Computed values

Calculations on an N atom (bonded to 3 Si at 1.71 to 1.78 Å; 3.2 Å from the defect's centre; 0.8 Å into the amorphous SiO2 from the interface) at an N vacancy with added Cl (charge 0; 1.9 Å into the amorphous SiO2 from the interface) in a stack of SiO2/Si3N4 with PBEsol ΔSCF on HSE06 geometries (remark: atoms' shifts narrowly missed their lab check; one small model of the interface; atoms move off their sites) yield a core-level N 1s binding-energy shift (relative to the same atom without the defect) of 1.03 eV, an initial-state part of the N 1s shift (relative to the same atom without the defect) of 1.14 eV and a final-state (screening) part of the N 1s shift (relative to the same atom without the defect) of -0.11 eV. Calculations on an In atom (neighbours O at 2.03, 2.05, 2.07 and 2.12 Å; nearest metal In at 3.11 Å; 2.44 Å from the defect) at an O vacancy (charge +2; the missing O was bonded to 2 In and 1 Zn; nearest metals Zn at 2.1 Å, In at 2.4 Å, In at 2.8 Å, Zn at 3.1 Å and Zn at 3.1 Å) in amorphous In-Ga-Zn-O (In:Ga:Zn = 2:1:3) with r²SCAN (remark: such values missed their lab check, which had only other elements; a learned potential made the glass; includes a lasting rearrangement of the glass) yield a quadrupole coupling C_Q of ¹¹⁵In of -285 MHz and a field-gradient asymmetry η of 0.40. With harmonic transition-state theory on r²SCAN+rVV10//rev-vdW-DF2, we obtain for fluorine-assisted abstraction H2O* + F* → HF* + OH* on Rh(111) precovered with 11.9 F per nm² (cell cross-section 1.01 nm^2) (remark: the same calculation in rev-vdW-DF2 missed its lab check on clean surfaces' barriers; the barrier may be too low, as DFT didn't follow the whole path; the slab's lower magnetic state isn't used) a log10 of the forward rate constant in s⁻¹ (200 °C, per site at unit coverages) of 3.6, a log10 of the forward rate constant in s⁻¹ (300 °C, per site at unit coverages) of 5.2 and a log10 of the forward rate constant in s⁻¹ (400 °C, per site at unit coverages) of 6.4. Calculations on an ordered monolayer of the alcohol C12H26O (R-OH → RO* + ½ H2, R = dodecyl) on pristine (111) facet of Ir (coverage 3.93 molecules nm⁻², 1 per surface cell) with rev-vdW-DF2 (remark: this kind of calculation missed its lab check) yield a monolayer thickness (from the uncoated surface's top atom to the molecules', not counting H) of 11.9 Å. Calculations on the reaction Ga-O-H* + Sn(NMe2)4 → Ga-O-Sn(NMe2)3* + HNMe2 (next cycle's ligand exchange; following O-H* + GaMe3 → O-GaMe2* + CH4 and then O-GaMe2* + H2O → O-GaMe(OH)* + CH4 and then O-GaMe(OH)* + H2O → O-Ga(OH)2* + CH4; the grafted Ga is bonded to one O and one OH of the surface) on low-cristobalite SiO2(101) carrying 4.9 single (Q³) SiOH groups per 100 Å² (slab area 1.63 nm² per cell) with r²SCAN+rVV10 (remark: the starting surface has a lower form) yield a H-N distance at the transition state (a bond that the reaction forms) of 1.33 Å, a Sn-O distance at the transition state (a bond that the reaction forms) of 2.29 Å, a O-H distance at the transition state (a bond that the reaction breaks) of 1.21 Å, a Sn-N distance at the transition state (a bond that the reaction breaks) of 2.16 Å and a lower bound on the transition state's imaginary frequency of 1013 cm-1. With RPBE at r²SCAN's lattice, we obtain for the C–Ga complex (C_O–Ga_In) in c-indium oxide (charge +4, C1 symmetry, local vibrational mode: the 2nd highest of 3 found about its light atoms) (remark: its lab check passed, but had no case like this; the defect has a further local mode, which wasn't calculated) a harmonic wavenumber of 1355 cm-1. With a mean-field microkinetic model on r²SCAN+rVV10//rev-vdW-DF2 (worse than guessing on published processes), we obtain for thermal Cu ALD on Cu(111) (Cu(acac)2 + CH3CH(CH3)OH) (doses: 10 Pa for 2 s then 100 Pa for 10 s, with 5 s purges, acac: acetylacetonate) (remark: this model missed its lab check; the precursor already loosens a ligand as it lands; the model has no sink for the precursor's carbon, so any that stays limits growth; no growth of Cu; that may be false, as this functional puts deposition too far uphill) a net Cu growth per cycle (100 °C) of 0.00 atoms/nm². With r²SCAN, we obtain for an O atom (bonded to 2 In and 1 Ga; 1.66 Å from the defect) at interstitial H (charge -1; as a hydroxyl; nearest metals Ga at 2.3 Å, Zn at 2.6 Å, In at 2.7 Å, Ga at 2.8 Å and In at 2.8 Å) in amorphous In-Ga-Zn-O (In:Ga:Zn = 3:1:2) (remark: not checked against measurements; a learned potential made the glass; it may ionize in a larger cell; metals trap two of the electrons, and in HSE06 such forms are almost never as stable as charge +1; without the cell's charged background, about 0.2 eV higher per unit of positive charge; with the core hole its sign may differ) an initial-state O 1s binding-energy shift (relative to its element's mean in the defect-free film) of 0.06 eV and an initial-state O 1s binding-energy shift (relative to the same atom without the defect) of 0.35 eV.